Calculated properties

compound, space group, case, method, EA [eV]
Ca2CoSi2O7, P-421m, "(100) surface, ending in O over Ca, from the bulk band edges", r2SCAN+U, 2.52
monoclinic NiV₂O₁₀P₂, "P2₁/c, no. 14", "(010) surface plane, O-terminated, with V beneath, from the bulk band edges", r2SCAN+U, 6.24
rhombohedral Nb₂O₃, "R-3, no. 148", "(10-11) surface plane, O-terminated, with O and 2 Nb beneath, from the bulk band edges", DFT-r2SCAN, 3.68
tetragonal Sn₄MnTe₅, "I4, no. 79", "(110) surface plane, Sn-terminated, with Te beneath, from the bulk band edges", DFT-HSE06, 3.86
double perovskite TaAlCa₂O₆, -, "(010) surface plane, terminated by a half-occupied layer of O, with a half-occupied layer of O, Ca, O, AlTa, O, Ca and 2 O beneath, from the bulk band edges", DFT-r2SCAN, 3.00
tetragonal Pt₄Ti₂HfSb₄, "I-42m, no. 121", "(101) surface plane, Pt-terminated, with Sb beneath, from the bulk band edges", DFT-r2SCAN, 3.76
orthorhombic Ti₃Ca₄O₁₀, "Pbca, no. 61", "(010) surface plane, terminated by 3 O, with 2 Ca beneath, from the bulk band edges", DFT-HSE06, 3.30
G-La₂Si₂O₇, "P2₁/c, no. 14", "(001) surface plane, terminated by 2 O, with La and SiO beneath, from the bulk band edges", DFT-r2SCAN, 1.53